Within PBE, Ga3Sc2AlPN5 (space group P3) is found to have a harmonic mean of the directional hole effective masses of 0.600 mₑ.
ordered PbHf0.5Ti0.5O3 (space group Fm-3m) was studied in PBE, where its harmonic mean of the directional hole effective masses equals 0.466 mₑ.
Lu2BiAlO6 (space group I4/m) was studied in PBE (remark: doubtful), where its harmonic mean of the directional hole effective masses equals 2.370 mₑ.
Al3AsSb2 (space group I-4m2) was studied in SCAN, where its harmonic mean of the directional hole effective masses equals 0.207 mₑ.